DFT results

| Crystal | Symmetry | System | Theory | Remark | Result | lab value |
|---|---|---|---|---|---|---|
| InGaN2 | Pmc21 | -1.5% uniaxial strain along [001] | DFT (PBE) | - | lattice parameter a 3.390 Å; b 5.931 Å; unit-cell parameter c 5.426 Å; volumetric mass density 6.471 g/cc; mean nearest-neighbour distance 2.017 Å; smallest first-neighbour distance of indium 2.146 Å | - |
| CaMgW2O8 | I-4 | - | PET-OMAD-S (machine-learned potential) | - | elastic stiffness constant C11 143.4 GPa; elastic stiffness constant C12 79.20 GPa; elastic stiffness constant C13 57.46 GPa; elastic stiffness constant C33 135.7 GPa; elastic stiffness constant C44 7.09 GPa | - |
| ordered Zr1.5Ti1.5CN2 | Cm | +1% uniaxial strain along [010] | r2SCAN meta-GGA | - | electronic DOS in a window of about ±0.4 eV centered on the Fermi energy 0.333 states/eV per atom; ΔE vs. the undeformed cell 1.384 meV atom⁻¹; uniaxial stress (+ tensile, − compressive) 4.162 GPa | - |
| ordered Sn0.5Ge0.5Se0.25Te0.75 | Cm | +1.5% uniaxial strain along [001] | r2SCAN meta-GGA | - | longest Ge bond length in the first coordination shell 3.438 Å | - |
| ordered Ta0.5Nb0.5MoAl6 | Pmmm | +3% biaxial strain in the (001) plane | DFT (PBEsol) | - | volume per atom 16 Å3/atom | - |
| ordered LiTa0.5Nb0.5S3 | R3 | - | TPSS | - | hole conductivity effective mass (directional harmonic mean) 0.697 m0 | - |
| Mo3AgS3 (molybdenum silver sulfide) | P63/m | - | DFT-LDA | - | lattice parameter a 7.825 Å; unit-cell parameter c 4.385 Å; volumetric mass density 7.027 g/cc; mean nearest-neighbour distance 2.493 Å | - |
| Hf8Al2C3N3 | P-3m1 | - | DFT (PBEsol) | - | computed VBM–CBM gap 0.0 eV | - |
| ordered W0.5Mo0.5 | Cmmm | -3.6% biaxial strain in the (001) plane, other dimensions held | WC | - | electronic DOS in a window of about ±0.2 eV centered on the Fermi energy 0.537 states/eV per atom; ΔE vs. the undeformed cell 97.12 meV atom⁻¹; ⟨σ∥⟩ (tension positive) -29.81 GPa | - |
| In2BiSbTe4 | C2/m | - | HSE06 hybrid DFT | doubtful: the step to a band edge, which was taken from another method's bands, may not hold here | computed VBM–CBM gap 0.0 eV | - |
| gallium(II) sulfide | P-6m2 | - | PBE+D3(BJ) | - | lattice parameter a 3.588 Å; unit-cell parameter c 15.35 Å; volumetric mass density 3.951 g/cc; mean nearest-neighbour distance 2.340 Å; smallest first-neighbour distance of gallium 2.340 Å; longest Ga bond length in the first coordination shell 2.447 Å | GaS (P63/mmc): density = 3.86 g/cm³ (298 K) |
| BaFe2PAs | I4mm | -3% biaxial strain in the (110) plane | PET-MAD-S 1.6 (machine-learned potential) | - | ΔE vs. the undeformed cell 19.68 meV atom⁻¹; ⟨σ∥⟩ (tension positive) -5.842 GPa | - |
| B2 RuAl | Pm-3m | on the lattice of RuGa | DFT (PBE) | - | electronic DOS in a window of about ±0.2 eV centered on the Fermi energy 0.851 states/eV per atom; ⟨vF⟩ 5.236 10⁵ m/s; Drude plasma energy ħω_p averaged over directions 7.525 eV; product of resistivity and electron mean free path, averaged over directions 5.719 10⁻¹⁶ Ω m² | - |
| Cs3GaO3 (cesium gallium oxide) | C2/m | - | DFT (PBE) | doubtful: it includes the strain energy of another functional's geometry | formation energy from the elements -1.5 eV per atom | - |
| ordered GaSe0.5S0.5 | - | 2D sheet | r2SCAN+D3(BJ) | doubtful | electron affinity (EA) 3.7 eV | - |
| rutile vanadium dioxide | - | spins ferromagnetic | LDA+U | - | electronic DOS in a window of about ±0.4 eV centered on the Fermi energy 0.550 states/eV per atom; spin polarisation near the Fermi level 100 %; largest atomic spin magnetic moment 1.157 μB | - |